Calculated properties

LDA predicts that PuB2C [R-3m] has a density of states within about 0.4 eV of the Fermi energy of 1.319 states/eV per atom, a spin polarization near the Fermi level of 79.80 % and a maximum site-projected spin moment of 4.563 μB. GGA-PBEsol gives a neutral Ge vacancy in YbMn2Ge2 [I4/mmm] (25-atom cell) (remark: doubtful: the average over energy may be far from the value at the Fermi level itself, and can even change the other way) a density of states within about 0.4 eV of the Fermi energy of 2.671 states/eV per atom and a spin polarization near the Fermi level of -8.86 %. rMS-RPBEl gives tetragonal Au₉MnMg₂ [P4/mmm] (remark: doubtful) a density of states within about 0.4 eV of the Fermi energy of 0.316 states/eV per atom. GGA-PBEsol gives Ag-site In (13-fold site) in hexagonal Ag₇Pd₂ [P6̄2m] (on 1 of 21 sublattice sites) a density of states within about 0.4 eV of the Fermi energy of 0.328 states/eV per atom. MS-PBEl gives a neutral Pt-on-Pd antisite (site 7 of 7) in PtPd14Bi [Amm2] (32-atom cell) a density of states within about 0.4 eV of the Fermi energy of 1.447 states/eV per atom. r²SCAN gives neutral Pd on the Ge site in tetragonal MnPdSrGe₂ [I4̄m2] (25-atom host supercell) a density of states within about 0.4 eV of the Fermi energy of 0.442 states/eV per atom, a spin polarization near the Fermi level of 10.26 %, a M_tot per cell of 18.51 μB and a maximum site-projected spin moment of 4.047 μB. LDA predicts that omega-titanium has a density of states within about 0.4 eV of the Fermi energy of 1.124 states/eV per atom. r²SCAN gives orthorhombic Bi₃Pd₄In [Imm2] a density of states within about 0.4 eV of the Fermi energy of 0.472 states/eV per atom, a G_VRH of 22.63 GPa, a Hill-averaged Young's modulus of 63.12 GPa, a VRH Poisson's ratio of 0.395, a polycrystalline longitudinal sound velocity of 3.428 km/s and a S-wave velocity of the polycrystalline material of 1.431 km/s. r²SCAN predicts that a neutral Mg self-interstitial in rhombohedral Zn₂AgMg₄Sr [R3̄m] (32-atom host supercell) (remark: doubtful) has a density of states within about 0.4 eV of the Fermi energy of 0.399 states/eV per atom. HSE06 predicts that Ti-site Sc (site 1 of 2) in orthorhombic MoTi₂C₃ [Pnma] (on 1 of 16 sublattice sites) has a density of states within about 0.4 eV of the Fermi energy of 0.233 states/eV per atom. HSE06 predicts that CuAu3Li16 [I4/m] has a density of states within about 0.4 eV of the Fermi energy of 0.308 states/eV per atom. GGA-PBEsol gives Si-site Li in trigonal TaSi₂ (tantalum disilicide) [P3₂12] (on 1 of 18 sublattice sites) a density of states within about 0.4 eV of the Fermi energy of 0.275 states/eV per atom. HISS+SOC predicts that Si-site As (site 7 of 11) in monoclinic Si₁₁C₃ [Cm] (on 1 of 33 sublattice sites) has a density of states within about 0.4 eV of the Fermi energy of 0.087 states/eV per atom. GGA-PBEsol gives monoclinic CuY₂Se [P2₁/m] a density of states within about 0.4 eV of the Fermi energy of 0.648 states/eV per atom. SOGGA11 gives Li substituting for Au in YAuGa6 [P4/mmm] (1 in 4) a density of states within about 0.4 eV of the Fermi energy of 0.269 states/eV per atom. SG4 predicts that Pd-site Au in tetragonal Al₂Cu₂PdIrTi₂ [P4̄m2] (on 1 of 4 sublattice sites) has a density of states within about 0.4 eV of the Fermi energy of 0.519 states/eV per atom. GGA-PBEsol gives monoclinic Ag₄Mg₇Ca₃ [C2/m] a density of states within about 0.4 eV of the Fermi energy of 0.533 states/eV per atom. LDA gives neutral Ga on the As site in rhombohedral Ga₂NAs [R3m] (28-atom host supercell) a density of states within about 0.4 eV of the Fermi energy of 0.171 states/eV per atom. LDA predicts that vanadium-site Pb in 1T-vanadium diselenide (25% Pb doping) has a density of states within about 0.4 eV of the Fermi energy of 0.732 states/eV per atom, a spin polarization near the Fermi level of 32.21 %, a M_tot per cell of 3.237 μB and a maximum site-projected spin moment of 1.140 μB. rMS-RPBEl gives Ba5Al5Sn [P-6m2] (remark: doubtful) a density of states within about 0.4 eV of the Fermi energy of 0.402 states/eV per atom. TM gives N-site O in trigonal V₄CP₂N [P3̄m1] (on 1 of 4 sublattice sites) a density of states within about 0.4 eV of the Fermi energy of 0.621 states/eV per atom. mBEEF predicts that a neutral Yb vacancy in Ba2YbReO6 [Fm-3m] (40-atom cell) has a density of states within about 0.4 eV of the Fermi energy of 0.438 states/eV per atom. r²SCAN gives neutral Sn on the Ge site in tetragonal Ru₂GeSn [P4/mmm] (32-atom host supercell) a density of states within about 0.4 eV of the Fermi energy of 0.280 states/eV per atom. GGA-PBEsol predicts that Zn-site Hg in tetragonal ZnAu₂Pt [P4mm] (on 1 of 8 sublattice sites) has a density of states within about 0.4 eV of the Fermi energy of 0.309 states/eV per atom.